Computed values

Crystal  Space group  System  Method  Remark  Result
PtCu  P4mm  -4.5% uniaxial strain along [100]  LDA  -  N(E) within ~0.2 eV of E_F 0.730 states/eV per atom; axial stress under uniaxial loading (tensile positive) -12.24 GPa
Ba2CuWO6  Fm-3m  +2.4% shear strain between [110] and [001]  PBEsol  doubtful  N(E) within ~0.2 eV of E_F 0.211 states/eV per atom; highest spin magnetic moment among all atomic sites 0.611 μ_B; energy relative to the unstrained structure 1.921 meV per atom
In3NSb2  Immm  at 4.5 GPa  PBE+D2  -  N(E) within ~0.2 eV of E_F 0.319 states/eV per atom
PbZnGeS4  R3m  -  PBE+D3(BJ)  -  N(E) within ~0.2 eV of E_F 0.360 states/eV per atom
NbOS  -  sheet, -2.4% equibiaxial in-plane strain  PBEsol  -  N(E) within ~0.2 eV of E_F 1.139 states/eV per atom; energy relative to the unstrained structure 21.96 meV per atom; average in-plane stress (tensile positive) -5.434 N/m
NbSTe  R3m  -  PBE+D3(BJ)  -  N(E) within ~0.2 eV of E_F 1.051 states/eV per atom; avg. Fermi velocity v_F 2.079 10⁵ m/s
NaBi2  Fd-3m  -  PBE  doubtful  N(E) within ~0.2 eV of E_F 0.636 states/eV per atom
rock-salt HfC  Fm-3m  +1% biaxial strain in the (001) plane  PBE  -  N(E) within ~0.2 eV of E_F 0.137 states/eV per atom; energy relative to the unstrained structure 4.248 meV per atom; direction-averaged in-plane stress σ_ip (positive for tension) 5.322 GPa
Sr2ZrRuO6  C2/m  uniaxial [001] strain of -0.8%  WC  -  N(E) within ~0.2 eV of E_F 0.269 states/eV per atom; DOS spin polarization near E_F -95.47 %; highest spin magnetic moment among all atomic sites 1.321 μ_B
TaWN2  P-6m2  -  PBE  -  N(E) within ~0.2 eV of E_F 0.401 states/eV per atom; avg. Fermi velocity v_F 5.761 10⁵ m/s
VReSTe3  P3m1  -  LDA  -  N(E) within ~0.2 eV of E_F 1.004 states/eV per atom
TiTaRu2  P4/mmm  -  PBEsol  -  N(E) within ~0.2 eV of E_F 0.776 states/eV per atom; avg. Fermi velocity v_F 3.301 10⁵ m/s
FeRhAl2  Fm-3m  on the lattice of LiRhAl2  r²SCAN  doubtful  N(E) within ~0.2 eV of E_F 0.548 states/eV per atom; DOS spin polarization near E_F -59.02 %; highest spin magnetic moment among all atomic sites 1.176 μ_B
Zr2CSi  Pmmn  -  SCAN  -  N(E) within ~0.2 eV of E_F 0.229 states/eV per atom
Cd3Al2Pb3C2  P-6m2  under 3 GPa pressure  LDA  -  N(E) within ~0.2 eV of E_F 0.414 states/eV per atom
Pt4AuCuSn2  Amm2  -  r²SCAN  -  N(E) within ~0.2 eV of E_F 0.330 states/eV per atom